Calculated properties

We ran r2SCAN on the (321) surface plane of Ta₅GaSn₂ (I4/mcm, #140) and found that its E_surf is 1.98 J/m2. When the (010) surface plane of Hg₂MoO₄ (mercury(I) molybdate) (Pc, #7) is calculated with r2SCAN, the E_surf is 0.16 J/m2. We ran r2SCAN on the (101̄) surface plane of MoTc₄Si₃ (C2/m, #12) and found that its E_surf is 2.29 J/m2. When the (301) surface plane of BiSbS₃ (Pnma, #62) is calculated with r2SCAN+rVV10, the E_surf is 0.34 J/m2. We ran r2SCAN+rVV10 on the (3-1-21) surface of K2Sr6Cd7Ge39 (R3) (remark: may be polar) and found that its E_surf is 0.81 J/m2. We ran r2SCAN on the (110) surface plane of ordered ZnSb₁.₅As₀.₅ (P4₁, #76) and found that its E_surf is 0.52 J/m2. When the (110) surface plane of AgZnBeAlSe₄ (I4̄, #82) is calculated with r2SCAN (remark: may be polar), the E_surf is 0.52 J/m2. We ran r2SCAN on the (112) surface plane of BaCu₂Ga₂ (I4/mmm, #139) and found that its E_surf is 0.80 J/m2. We ran r2SCAN on the (101̄1) surface plane of PbLaY₃Ge₃O₁₃ (P6₃, #173) (remark: may be polar) and found that its E_surf is 1.26 J/m2. We ran r2SCAN on the (010) surface plane of Ca₂BiMnTe₄ (Imma, #74) and found that its E_surf is 0.30 J/m2. We ran r2SCAN+rVV10 on the (110) surface of LaAcO2Te (I4mm) and found that its E_surf is 1.24 J/m2. We ran r2SCAN on the (113) surface plane of GeSi₂O₆ (P4₃2₁2, #96) (remark: perhaps lowered by a distortion) and found that its E_surf is 1.72 J/m2. When the (112̄0) surface plane of ordered InSe₀.₅S₀.₅ (R3m, #160) is calculated with r2SCAN, the E_surf is 0.65 J/m2. We ran r2SCAN+rVV10 on the (121) surface plane of TlNbI₃BrCl₂ (P1, #1) and found that its E_surf is 0.14 J/m2. We ran r2SCAN on the (131) surface plane of ReMn₂B (Cmcm, #63) and found that its E_surf is 2.86 J/m2. When the (011̄2) surface plane of Sc₃Te₂Se (R3̄m, #166) is calculated with r2SCAN, the E_surf is 0.62 J/m2. We ran r2SCAN+rVV10 on the (010) surface plane of ordered CdSb₀.₇₅As₀.₂₅ (P2₁, #4) and found that its E_surf is 0.57 J/m2. We ran r2SCAN+rVV10 on the (13-2) surface of Hf10CuGa2Sb5 (Cm) and found that its E_surf is 1.78 J/m2. We ran r2SCAN+D4 on the (0001) surface plane of Zr₂CCl₂ (P3̄m1, #164) and found that its E_surf is 0.10 J/m2. We ran r2SCAN on the (110) surface plane of Ba₃Sr₂Ge₂N₆ (C2/c, #15) and found that its E_surf is 0.78 J/m2. We ran r2SCAN on the (011̄2) surface plane of ScAl₃O₆ (R3, #146) and found that its E_surf is 1.69 J/m2. We ran r2SCAN on the (110) surface plane of CdBe₃Te₄ (I4̄2m, #121) and found that its E_surf is 0.36 J/m2. When the (121) surface plane of BaRu₂O₄ (Pmmn, #59) is calculated with r2SCAN, the E_surf is 0.92 J/m2. We ran r2SCAN on the (110) surface plane of ThVN₃ (C2/c, #15) and found that its E_surf is 1.18 J/m2.